According to PBE0-D3(BJ)//ωB97X-D3(BJ), the gas-phase dissociative ionization e⁻ + Ta(O)H(OiPr)2 → Ta(O)H(OiPr) + OiPr⁺ (rearranged) + 2 e⁻ (remark: not checked against measurements) has a thermochemical threshold energy at 0 K of 10.93 eV. According to RPBE//rev-vdW-DF2, the reaction MoI* → Mo* + I* on Mo(110) precovered with 14.3 Si per nm² (1.12 nm² cell) (remark: the surface itself rearranges; an adsorbed state may be short-lived; the layer rearranges into a higher form than its reference, and a lower one may exist; the top lies below the separated reactants or products) has an activation barrier from the adsorbed reactant of 0.02 eV. At the DD-PBE0 on HSE06 geometries level, Ni_In in cubic In₂O₃ (charge 0, spin 1/2, on the In site with 6 O at a mean 2.18 Å, about Ci symmetry, nucleus: O with 1 Ni at 1.96 Å and 3 In at 2.19 to 2.25 Å, 1.96 Å from the atom with the most spin, mean of 2 alike) shows an isotropic ¹⁷O hyperfine coupling a of -9.20 MHz, an axial ¹⁷O hyperfine coupling b (A∥ = a + 2b) of 4.38 MHz, a quadrupole coupling eQVzz/h of ¹⁷O of -4.61 MHz and a net spin on the atom (in its Voronoi cell) of -0.036 electrons. According to PBEsol (partly with r2SCAN force constants) + T-matrix and Boltzmann transport, Si_Ga in zinc-blende GaAs [F4̄3m, #216] (charge state +1, free-carrier scattering neglected, defect concentration 1 × 10²⁰ cm⁻³) (remark: the same calculation in r2SCAN missed its lab check on dopants that give free carriers; the defect's scattering is probably a little low) has a lattice thermal conductivity at 200 K of 46.7 W/(m K), a lattice thermal conductivity at 400 K of 22.6 W/(m K) and a lattice thermal conductivity at 600 K of 14.5 W/(m K). At the ωB97X-D3(BJ) level, gaseous SeH(OiPr)⁻ (doublet, anion of: hydrido(isopropoxo)selenium) shows a zero-point energy of 2.792 eV. At the DFT-r2SCAN level, interstitial Cu in amorphous La₂O₃ (total charge +2, E_F halfway between the band edges, sample mean over cells with the metal at each cell's lowest-energy site) (remark: not checked against measurements; a learned potential made the glass; the glass settled further in some cells) shows a solution energy (against bulk Cu) of 1.55 eV and a solution energy (against a free Cu atom) of -2.34 eV. At the DFT-r2SCAN level, an O vacancy occupied by a single H atom in amorphous In-Ga-Zn-O (In:Ga:Zn = 1:3:2) (H attached to both Ga (1.69 Å) and In (1.98 Å), 2.69 Å from the closest O, charge state q = +1) (remark: a learned potential made the glass; this method's wavenumbers just missed their lab check) shows a highest harmonic wavenumber of H of 1514 cm-1 and a Bader charge of H of -0.48 e. At the DFT-r2SCAN level, a free-standing 4.05 nm thick (111) film of Au [Fm-3m] (17 atomic layers, 300 K, current along [10-1]) (remark: not checked against measurements) shows a ballistic conductance per width (Fermi level shifted by -0.2 eV) of 45.6 G₀/nm, a ballistic conductance per width (Fermi level shifted by -0.1 eV) of 46.0 G₀/nm, a ballistic conductance per width (Fermi level shifted by +0.1 eV) of 47.1 G₀/nm and a ballistic conductance per width (Fermi level shifted by +0.2 eV) of 47.4 G₀/nm. According to ωB97M-V//ωB97X-D3(BJ), the gas-phase dissociation SnCl3(OEt)⁺ → SnCl2(OEt)⁺ + Cl (remark: not checked against measurements; the ion is at best metastable) has a dissociation energy at 0 K of 2.02 eV. At the r2SCAN+rVV10 level, the reaction N-H* + N-TiCl3* → (N)2TiCl2* + HCl (later ligand exchange; following N-H* + TiCl4 → N-TiCl3* + HCl; the grafted Ti is bonded to one N and two NH of the surface) on TiN(111), with a full layer of NH in the places of the next N (0.93 nm² surface cell) shows a length of the new Ti-N bond in the product of 1.96 Å. At the r2SCAN+rVV10 level, a free-standing (110) film of 4 cation layers cut from rutile (P42/mnm) GeO2 (2×1 cell, with 2 × (O replaced by 2 F) on each face per 36 Å² cell) (remark: the same calculation in HSE06 missed its lab check; the k-mesh can miss a band edge) shows an ionisation energy (from the bulk band edge, mean of both faces) of 9.67 eV. According to PBE0-D3(BJ) on r2SCAN+rVV10 geometries, the reaction B-O + HF → B-F + H-O of one molecule with one B-O bond in borosilicate glass with an atomic ratio B:Si = 4:15 (modeled as Si₃₀B₈O₇₂) (single site chosen for a low-energy product: bond length 1.38 Å, B under attack with 3 O neighbors, departing O with 2 B neighbors and a bond angle of 130°) (remark: not checked against measurements; the glass is a bond-switching model) has an energy of the molecule beside the bond before it reacts (relative to the free gas and the empty glass) of -0.31 eV. At the r2SCAN on r2SCAN+rVV10 geometries level, a C atom (in C5H9O2; bonded to 2 O and C) of reacted tBuCOOH (split into C5H9O2 (on Si) and H (on O)) on dried a-SiO₂ with strained, exposed Si atoms and 1.4 free OH groups per nm² (areal coverage of 0.69 per square nanometer) (remark: one small patch, and a learned potential made the glass; the surface is metastable, as it has a lower form; other products may be lower; less sure, as electrons probably drifted into a level that the hole pulls down) shows a Bader charge of C (with the core hole, counting its charge) of 0.49 e and an adsorbate's gain of Bader electrons with the core hole (which overstates the charge transfer) of 0.12. At the DFT-r2SCAN level, an In atom (with a share of the trapped electrons; neighbours O at 2.14, 2.28, 2.29, 2.37 and 2.50 Å; nearest metal Zn at 2.75 Å; 2.65 Å from the defect) at interstitial H (charge -1; as a hydroxyl; nearest metals Zn at 2.4 Å, Ga at 2.4 Å, Ga at 2.5 Å, In at 2.7 Å and Zn at 2.7 Å) in amorphous InGaZnO4 (cooled at 270 K/ps) (remark: such values missed their lab check, which had only other elements; a learned potential made the glass; the structure isn't a minimum in HSE06; it may ionize in a larger cell; metals trap two of the electrons, and in HSE06 such forms are almost never as stable as charge +1) shows a quadrupole coupling C_Q of ¹¹⁵In of -289 MHz and a field-gradient asymmetry η of 0.58. According to r2SCAN+rVV10, a gain peak (mostly the antisymmetric C-H stretch of CH3 bonded to Si) in the infrared difference spectrum (after less before, reacting groups only, field normal to the surface, 20 cm-1 line width) of the step Ge-H* + SiMe3(NMe2) → Ge-SiMe3* + HNMe2 on Ge(100)-(2×1), with one H on each dimer atom (1.3 nm² cell) (remark: the product may have lower forms) has a harmonic wavenumber of 3087 cm-1. According to rev-vdW-DF2, the reaction CHC(O)O* → CO2* + CH* on Rh(211) (remark: not checked against measurements) has a reaction energy (each species adsorbed separately) of -0.66 eV.